Calculated properties

DFT-LDA gives Au4Ag5In (C2/m) a calculated band gap of 0.00 eV.
HSE03 predicts that a (100) slab of In4GaNAs4 (I-4, no. 82) (9.1 Å film) has a calculated band gap of 1.32 eV.
HSE06 hybrid DFT gives the (11-20) surface of Li6NCl3 (P-3m1) (3.6 Å film) a calculated band gap of 2.24 eV.
HSE06 hybrid DFT predicts that a (100) slab of LaRu2SiAs (I4mm, no. 107) (6.3 Å film) has a calculated band gap of 0.00 eV.
DFT-LDA gives Ba2Cu2SSe2 (P-1) a calculated band gap of 0.98 eV.
HSE06 hybrid DFT predicts that a (10-10) slab of HfTiInN (P-3m1, no. 164) (8.2 Å film) has a calculated band gap of 0.00 eV.
HSE06+D3(BJ) predicts that a sheet of Pt4S5Te3 (Pm) (2 layers) (remark: doubtful) has a calculated band gap of 0.20 eV.
HSE06 hybrid DFT gives a (10-11) slab of Ta6NbCo6 (R-3m, no. 166) (8.4 Å film) a calculated band gap of 0.00 eV.